Mg3(BO3)2 (Pnnm); r2SCAN+rVV10; net magnetization: 0.00 μ_B/atom
Mn3As2 (C2/m); r²SCAN (remark: the magnetic order is undecided); net magnetization: 0.00 μ_B/atom
triclinic LaBi₃Ni₄O₁₂ (No. 1); r2SCANh; net magnetization: 0.20 μ_B/atom
Cd2V2O7 (C2/m); r²SCAN; net magnetization: 0.00 μ_B/atom
LaV3O9 (C2221); r²SCAN; net magnetization: 0.00 μ_B/atom
Mg3V2O8 (Cmce); r2SCAN+rVV10; net magnetization: 0.00 μ_B/atom
orthorhombic BaCaPb (No. 62); rev-vdW-DF2; net magnetization: 0.00 μ_B/atom
tetragonal Fe₃Ir₄ (No. 139); r²SCAN (remark: the magnetic order is undecided); net magnetization: 0.40 μ_B/atom